Simulation summary

## gaseous C2F2⁺, doublet, cation of: difluoroacetylene
ωB97X-D3(BJ) results
zero-point energy correction: 0.386 eV
lowest harmonic vibrational frequency: 244 cm⁻¹
max. harmonic vib. freq.: 2528 cm⁻¹

## gaseous TaF2(NH2)⁻, doublet, anion of: amidodifluorotantalum
ωB97X-D3(BJ) results
zero-point energy correction: 0.751 eV
lowest harmonic vibrational frequency: 126 cm⁻¹
max. harmonic vib. freq.: 3582 cm⁻¹

## gaseous CH2FCH=CH2, name: 3-fluoropropene
ωB97X-D3(BJ) results
zero-point energy correction: 2.002 eV

## gaseous RhI(CO)3⁻, doublet, anion of: tricarbonyliodorhodium
ωB97X-D3(BJ) results
zero-point energy correction: 0.642 eV
lowest harmonic vibrational frequency: 30 cm⁻¹
max. harmonic vib. freq.: 2098 cm⁻¹

## gaseous HfEt⁺, singlet, rearranged, cation of: ethylhafnium
ωB97X-D3(BJ) results
zero-point energy correction: 1.702 eV
lowest harmonic vibrational frequency: 101 cm⁻¹
max. harmonic vib. freq.: 3184 cm⁻¹

## gaseous GeFBr2⁻, singlet, anion of: dibromofluorogermyl radical
ωB97X-D3(BJ) results
zero-point energy correction: 0.091 eV

## gaseous TiF2(OH)⁺, singlet, cation of: difluoro(hydroxo)titanium
ωB97X-D3(BJ) results
zero-point energy correction: 0.476 eV
lowest harmonic vibrational frequency: 124 cm⁻¹
max. harmonic vib. freq.: 3799 cm⁻¹

## gaseous BH3(py)⁺, doublet, cation of: trihydrido(pyridine)boron
ωB97X-D3(BJ) results
zero-point energy correction: 3.283 eV

## gaseous SnF, name: tin monofluoride
ωB97X-D3(BJ) results
zero-point energy correction: 0.036 eV
harmonic vibrational wavenumber: 585 cm⁻¹

## gaseous Zr(OH), name: hydroxozirconium
ωB97X-D3(BJ) results
zero-point energy correction: 0.329 eV

## gaseous ZrFCl2⁻, singlet, anion of: dichlorofluorozirconium
ωB97X-D3(BJ) results
remark: a ground state's spin is unsure
zero-point energy correction: 0.098 eV

## gaseous MnH(CO)⁺, sextet, cation of: carbonylhydridomanganese
ωB97X-D3(BJ) results
zero-point energy correction: 0.319 eV
lowest harmonic vibrational frequency: 111 cm⁻¹
max. harmonic vib. freq.: 2362 cm⁻¹

## gaseous CF3CF2CH3, name: 1,1,1,2,2-pentafluoropropane
ωB97X-D3(BJ) results
zero-point energy correction: 1.779 eV

## gaseous GeH2(NH2)2⁺, doublet, cation of: diaminogermane
ωB97X-D3(BJ) results
zero-point energy correction: 1.842 eV

## gaseous SiF2Br2, name: dibromodifluorosilane
ωB97X-D3(BJ) results
zero-point energy correction: 0.244 eV
lowest harmonic vibrational frequency: 116 cm⁻¹
max. harmonic vib. freq.: 984 cm⁻¹

## gaseous CuCl⁻, doublet, anion of: copper monochloride
ωB97X-D3(BJ) results
zero-point energy correction: 0.017 eV
harmonic vibrational wavenumber: 282 cm⁻¹

## gaseous CS⁻, doublet, anion of: carbon monosulfide
ωB97X-D3(BJ) results
zero-point energy correction: 0.065 eV
harmonic vibrational wavenumber: 1050 cm⁻¹

## gaseous Ta(NtBu)H, name: (tert-butylimido)hydridotantalum
ωB97X-D3(BJ) results
remark: a ground state's spin is unsure; lacks the spin-orbit correction
zero-point energy correction: 3.602 eV

## gaseous AlBr3(OMe2)⁻, doublet, in loosely held pieces, anion of: tribromo(dimethyl ether)aluminium
ωB97X-D3(BJ) results
zero-point energy correction: 2.284 eV

## gaseous V(NMe2)2⁻, quintet, anion of: bis(dimethylamido)vanadium
ωB97X-D3(BJ) results
remark: a ground state's spin is unsure
zero-point energy correction: 4.353 eV

## gaseous GeCl2(NMe2)2⁻, doublet, anion of: dichlorobis(dimethylamino)germane
ωB97X-D3(BJ) results
zero-point energy correction: 4.534 eV

## gaseous Si(NCO)2⁺, doublet, cation of: bis(isocyanato)silicon
ωB97X-D3(BJ) results
zero-point energy correction: 0.775 eV
lowest harmonic vibrational frequency: 56 cm⁻¹
max. harmonic vib. freq.: 2426 cm⁻¹

## gaseous SiH3(SH), name: (sulfanyl)silane
ωB97X-D3(BJ) results
zero-point energy correction: 0.940 eV
lowest harmonic vibrational frequency: 194 cm⁻¹
max. harmonic vib. freq.: 2753 cm⁻¹

## gaseous WHF⁺, quartet, cation of: fluorohydridotungsten
ωB97X-D3(BJ) results
zero-point energy correction: 0.213 eV

## gaseous SeMeBr⁻, doublet, anion of: bromo(methyl)selenium
ωB97X-D3(BJ) results
zero-point energy correction: 1.017 eV
lowest harmonic vibrational frequency: 99 cm⁻¹
max. harmonic vib. freq.: 3168 cm⁻¹

## gaseous CuCp(SMe2)⁻, doublet, in loosely held pieces, anion of: (cyclopentadienyl)(dimethyl sulfide)copper
ωB97X-D3(BJ) results
zero-point energy correction: 4.136 eV

## gaseous AuS⁻, singlet, anion of: gold monosulfide
ωB97X-D3(BJ) results
zero-point energy correction: 0.025 eV
harmonic vibrational wavenumber: 396 cm⁻¹

## gaseous TaCl4(OEt), name: tetrachloro(ethoxo)tantalum
ωB97X-D3(BJ) results
zero-point energy correction: 2.077 eV

## gaseous CH2CHO⁻, singlet, anion of: vinoxy radical
ωB97X-D3(BJ) results
zero-point energy correction: 1.147 eV
lowest harmonic vibrational frequency: 491 cm⁻¹
max. harmonic vib. freq.: 3204 cm⁻¹

## gaseous InMe2(nPr), name: dimethyl(propyl)indium
ωB97X-D3(BJ) results
zero-point energy correction: 4.467 eV

## gaseous Ga(OH)2⁺, singlet, cation of: dihydroxogallium
ωB97X-D3(BJ) results
zero-point energy correction: 0.713 eV
lowest harmonic vibrational frequency: 142 cm⁻¹
max. harmonic vib. freq.: 3823 cm⁻¹

## gaseous SnMe3(OH)⁻, doublet, anion of: hydroxotrimethyltin
ωB97X-D3(BJ) results
remark: the ion is at best metastable
zero-point energy correction: 3.197 eV